DFT results

At the r²SCAN level, the (010) surface of Sr3PdCu (space group P21/m) (8.3 Å film) shows a mean distance to the nearest neighbour of 2.827 Å, a distance between the film's outermost nuclei of 6.591 Å and a shortest distance between two atoms of 2.531 Å.
According to AM05, the La₂RhSe (11-20) surface (space group R-3m, #166) (8.2-Å-thick slab) has a density of states within about 0.2 eV of the Fermi level of 0.697 states/eV per atom.
At the r2SCAN+rVV10 level, a neutral Ni vacancy in a sheet of NiTeS (36-atom supercell, elemental reference states) shows a defect formation energy of 1.14 eV.
At the PBEsol+SOC level, a neutral Ti-on-Na antisite defect in sodium fluorotitanate (space group P-31m, #162) (periodic cell with 27 atoms) shows a net spin moment of the cell of 2.999 μB, a largest spin moment on one atom of 1.041 μB and a largest orbital moment on one atom, in size of 0.039 μB.
At the LDA level, BaSr₄InAl₅ (space group P-6m2, #187) shows a density of states within about 0.4 eV of the Fermi level of 0.602 states/eV per atom.
At the HSE level, a neutral Zn interstitial in Cu2ZnSnS4 (space group P-42c) (32-atom cell, from the pure elements) (remark: doubtful: it includes the strain energy of another functional's geometry) shows a defect formation energy of 1.72 eV.
According to GGA-PBEsol, the Sc₆Si₂C (111) surface (space group Fm-3m, #225) (20.0-Å-thick slab) has a surface energy of 1.34 J/m2.
According to HSE, Mg₂SnSiAs₄ (space group I-4, #82) has a calculated band gap of 1.87 eV.
According to PET-OMat-S (machine-learned potential), millerite (nickel monosulfide) (space group R3m, #160) has an energy of formation of -0.35 eV/atom. Measurements on it find a formation enthalpy of -82 kJ/mol (millerite, 298.15 K).
According to B1WC, indium monoselenide (space group Cm, #8) has a calculated band gap of 1.05 eV. When InSe (rhombohedral, R3m) is measured, the band gap is 1.32 eV (indirect).
According to r2SCAN+rVV10, Al substituting for Mn in Ca3Mn2O7 (space group Cmc21) (12.5% Al) (remark: not the ground state) has a net spin moment of the cell of 20 μB and a largest spin moment on one atom of 2.566 μB.
At the HISS level, ZrNi₆Si₄ (space group P-6m2, #187) shows a density of states within about 0.4 eV of the Fermi level of 0.344 states/eV per atom.
At the LDA level, the (11-20) surface of ScTlGeCl6 (space group P312) (10.0 Å film) shows an ionization energy of 6.69 eV.
At the r2SCAN+rVV10 level, W substituting for Ta in L12 TaIr₃ (sublattice concentration 1/8) shows a density of states within about 0.4 eV of the Fermi level of 0.340 states/eV per atom.
According to rev-vdW-DF2, a freestanding sheet of NbPo₂H (space group R3m, #160) (1 ML) has a cleavage energy of 0.38 J/m2.
According to AM05, the (010) surface of NbWAl6 (space group C2/m) (5.8 Å film) has a calculated band gap of 0.00 eV.
According to B1WC, a neutral Zr-on-Bi antisite (site 2 of 2) in CaBi2ZrO6 (space group R3) (30-atom cell) (remark: doubtful: differences from other cells or methods may come from unequal k-meshes, smearings or other settings) has a largest spin moment on one atom of 0.393 μB.
At the vdW-DF2 level, Y₄PtCu₃ (space group Pmm2, #25) shows a volume of 23.3 Å³/atom.
At the TM level, the Hf₄CuZn (110) surface (space group P4/mmm, #123) (6.7-Å-thick slab) shows a calculated band gap of 0.00 eV.
At the r2SCAN+rVV10 level, the strontium peroxide (100) surface (space group Immm, #71) (10.5-Å-thick slab) shows a surface energy of 1.03 J/m2.
At the LDA level, the Zr₃FeCu (110) surface (space group C2/m, #12) (9.1-Å-thick slab) shows a density of states within about 0.2 eV of the Fermi level of 1.102 states/eV per atom.
According to revM06, a neutral In-on-Sc antisite defect (site 1 of 3) in Sc₂InN₃ (space group P2/m, #10) (periodic cell with 24 atoms) has a calculated widest gap near the Fermi level of 4.243 eV and a calculated gap between filled and empty levels of 4.243 eV.
At the r2SCAN+SOC level, the Ir₂AuZn₃ (110) surface (space group P4/mmm, #123) (8.7-Å-thick slab) (remark: doubtful: it includes the strain energy of another functional's geometry) shows a surface energy of 1.57 J/m2.
At the PET-OMat-S (machine-learned potential) level, Ni₂CuIn (space group I-4m2, #119) shows a lowest optical phonon at the zone centre (negative if imaginary) of 127.8 cm⁻¹.